| Crystal | Symmetry | System | Method | Result |
|---|---|---|---|---|
| Ga4AlSb3As2 | R3m, #160 | - | r2SCAN | density of states within about 0.2 eV of the Fermi level 0.025 states/eV per atom |
| Cu3RuNi | Imm2, #44 | shear strain of +2.25% between the [010] and [100] directions | r2SCAN+rVV10 | density of states within about 0.2 eV of the Fermi level 0.880 states/eV per atom |
| Zr2HfSiC4 | P3m1, #156 | at 10 GPa | PBEsol | hole mass (harmonic mean over directions) 1.137 m_e |
| o-Ni4B3 | - | - | r2SCAN | density of states within about 0.4 eV of the Fermi level 0.326 states/eV per atom |